C on O's site with added H near the interface of amorphous Al2O3 on amorphous InGa3Zn2O8, 1.0 Å into the amorphous InGa3Zn2O8 from interface 1
functional: HISS
remark: one site in one model; a metastable level in HSE06; the glass itself may hold the carrier; the passivant doesn't stay bonded at the defect; includes a wider rearrangement of the stack; its depth differs with its charge; the same calculation in HSE06 missed its lab check
Fermi level above the amorphous InGa3Zn2O8 VBM at which charge states +2 and +1 have equal formation energy: 3.53 eV

tungsten on the gallium site near the interface of a-HfO2 on a-InGa3Zn2O8, distance to interface 2 = 0.9 Å, in a-InGa3Zn2O8, O coordination number 4
functional: HISS
remark: one site in one model; the glass itself may hold the carrier; includes a wider rearrangement of the stack; not converged with the cell's size
Fermi level above the amorphous InGa3Zn2O8 VBM at which charge states +3 and +2 have equal formation energy: 3.30 eV